DFT results

Within PBEsol, dhcp Mg (No. 194) (P63/mmc before relaxation) is found to have a lattice constant a of 3.190 Å, a lattice constant c of 10.25 Å, a density of 1.787 g/cm³, a mean distance to the nearest neighbour of 3.156 Å and a shortest distance from Mg to another atom of 3.156 Å. Experiment gives Mg (hex, P63/mmc) a density of 1.74 g/cm³. Within PBE+U, Na₃NiO₄Pd (No. 63) is found to have a lattice constant a of 5.699 Å, a lattice constant b of 8.096 Å and a lattice constant c of 10.91 Å. Within PBE, GeSiTaTi (No. 47) (under biaxial strain of -1% in the (010) plane) is found to have a lattice constant a of 3.575 Å, a lattice constant b of 4.697 Å, a lattice constant c of 7.498 Å, a density of 8.691 g/cm³, a mean distance to the nearest neighbour of 2.575 Å and a shortest distance from Si to its first shell of neighbours of 2.562 Å. As₂W (No. 139) was studied in PBE+D3(BJ), where its lattice constant a equals 3.124 Å, its lattice constant c equals 10.62 Å, its density equals 10.69 g/cm³ and its mean distance to the nearest neighbour equals 2.657 Å.